AlAs(110) surface without adsorbates, neutral O atom on As's site, 1.36 nm² supercell by r²SCAN+rVV10 (remark: includes a rearrangement of the surface) => average length of the bonds to the host lattice formed by oxygen in the topmost atomic plane 1.87 Å, mean O-host bond length, fourth atomic layer 1.91 Å